Q: What does rev-vdW-DF2 give for NbMoSe (P4/nmm)?
A: The cell volume per atom is 18.3 A^3/atom.

Task: estimate the r²SCAN result for a (001)-oriented surface of Sr3AsN (Pnma) (remark: perhaps lowered by a distortion).
Answer: surface energy 0.68 J m-2

Q: What does r²SCAN give for a (310)-oriented surface of Li2PrBO4 (I-42m) (remark: perhaps lowered by a distortion)?
A: The surface energy is 1.03 J m-2.

Q: What does GGA-PBEsol give for a (01-12)-oriented surface of Mo3NiGe4 (R3) (nonmagnetic calculation)?
A: The surface energy is 1.82 J m-2.

Task: estimate the r2SCANh result for LiCu15B16OSe31 (P1).
Answer: density 5.60 g cm⁻³

Task: estimate the r2SCAN+rVV10 result for Mg2CdBe2Te5 (C2).
Answer: G 21 GPa and modulus of elasticity in tension 54 GPa

Q: What does r2SCAN+rVV10 give for LaAg2AlS4 (I222)?
A: The K_0 is 64 GPa.

Q: What does r²SCAN give for the (112) surface of MoNiB (Pnma) (no spin)?
A: The vacuum work function is 4.89 eV.

Q: What does the study of doping limits (r2SCAN, against HSE06's band edges) give for BaGa4O7 (C2/c)?
A: The n-type Fermi-level limit below E_C is -0.22 eV.

Task: estimate the the RPA on parting layers (on PBEsol's orbitals, with vdW-DF-cx's spacing and relaxation) result for PtTeO3 (P21/m).
Answer: exfoliation energy in the random phase approximation 44.8 meV/Å^2

Q: What does r²SCAN give for CsMg4B3N6 (P21/c)?
A: The enthalpy of formation is -1.01 eV per atom.

Task: estimate the r2SCAN+U result for MoB2O6 (Pmn21).
Answer: G 27 GPa and modulus of elasticity in tension 62 GPa